Simulation summary

r2SCAN+D4 predicts that Sb9Te (space group P-3m1) has a mass density of 6.52 g/cm³, an energy above the convex hull of competing phases of 4 meV/atom and a density of states at the Fermi level of 0.05 per eV per atom. Experimentally, WB2 (hexagonal) has a density of 12.75 g/cm³. r2SCAN gives tungsten diboride (space group R-3m, no. 166) a mass density of 12.27 g/cm³, an energy above the convex hull of competing phases of 23 meV/atom, a cohesive energy of 7.12 eV per atom and a density of states at the Fermi level of 0.28 per eV per atom. r2SCAN gives Ba$_3$IrC (space group Pmmm, no. 47) a mass density of 5.21 g/cm³, an energy above the convex hull of competing phases of 48 meV/atom, a cohesive energy of 4.33 eV per atom and a density of states at the Fermi level of 0.60 per eV per atom. r2SCAN gives ScW$_3$N$_6$ (space group P6$_3$/mcm, no. 193) a mass density of 11.06 g/cm³ and a cohesive energy of 6.55 eV per atom. r2SCAN predicts that Mn2AgAl (space group P4/mmm) has a mass density of 6.59 g/cm³, an energy above the convex hull of competing phases of 76 meV/atom, a cohesive energy of 3.33 eV per atom and a density of states at the Fermi level of 0.46 per eV per atom. r2SCAN gives Sr2CaPtAsTe2 (space group P63/mmc) a mass density of 5.97 g/cm³, an energy above the convex hull of competing phases of 80 meV/atom, a cohesive energy of 4.26 eV per atom and a density of states at the Fermi level of 0.37 per eV per atom. r2SCAN predicts that Ru$_3$Ge$_4$As$_3$ (space group R-3m, no. 166) has a mass density of 8.36 g/cm³, a cohesive energy of 4.50 eV per atom and a density of states at the Fermi level of 0.094 per eV per atom. r2SCAN gives Au<sub>4</sub>Si<sub>2</sub>Sm (space group #65) a mass density of 12.78 g/cm³, an energy above the convex hull of competing phases of -22 meV/atom and a density of states at the Fermi level of 0.29 per eV per atom.